Relaxed structures from a DFT study of the gas-phase insertion MoHCp(CO)3 + SiF2 → Mo(SiHF2)Cp(CO)3

They can include metastable forms and fragments. Learned potentials proposed many of the starting structures.

A free molecule (8 C, 2 F, 6 H, 1 Mo, 3 O and 1 Si atoms, singlet), relaxed in ωB97X-D3(BJ):
21
pbc="F F F"
Mo -0.152 -0.029 -0.524
C 0.479 -1.582 1.092
H 1.479 -2.015 1.111
C 0.08 -0.391 1.77
H 0.705 0.212 2.428
C -1.304 -0.175 1.499
H -1.902 0.652 1.879
C -1.757 -1.219 0.647
H -2.773 -1.347 0.278
C -0.648 -2.094 0.395
H -0.672 -3.006 -0.199
C 1.514 -0.237 -1.571
O 2.484 -0.403 -2.163
C -0.921 -0.436 -2.33
O -1.363 -0.672 -3.358
C -0.907 1.742 -0.985
O -1.384 2.758 -1.228
F 2.763 1.109 0.804
Si 1.459 1.754 0.108
H 1.979 2.686 -0.918
F 0.841 2.693 1.265

The reactants' complex (8 C, 2 F, 6 H, 1 Mo, 3 O and 1 Si atoms, singlet), relaxed in ωB97X-D3(BJ):
21
pbc="F F F"
Mo -0.149 -0.013 -0.661
C -1.587 -1.44 0.448
H -2.478 -1.852 -0.025
C -1.53 -0.248 1.223
H -2.361 0.427 1.427
C -0.196 -0.087 1.687
H 0.173 0.739 2.292
C 0.58 -1.179 1.203
H 1.64 -1.335 1.401
C -0.279 -2.024 0.439
H 0.001 -2.965 -0.034
C -0.709 -0.763 -2.425
O -1.032 -1.201 -3.432
C 1.624 -0.08 -1.568
O 2.665 -0.113 -2.041
C -1.141 1.565 -1.375
O -1.714 2.485 -1.74
H 0.709 1.478 -0.458
F 2.732 1.201 1.298
Si 2.064 2.506 0.593
F 0.989 2.898 1.749
